First-principles data

[DFT (LDA)] ordered Al₀.₇₅In₀.₂₅Se (Pm3̄m, #221), -0.8% uniaxial strain parallel to [110]: calculated electronic band gap = 0.0 eV
[DFT-HSE06] In6P4SbAs (Cm): calculated electronic band gap = 0.4 eV
[DFT-HSE06] Ga₃AlN₃Sb (Cm, #8) (remark: doubtful): calculated electronic band gap = 0.3 eV
[DFT-HSE06] Co₂HfSi₂ (I4/mmm, #139), ε_biax = +2% in the (110) plane, all other strains zero: calculated electronic band gap = 0.0 eV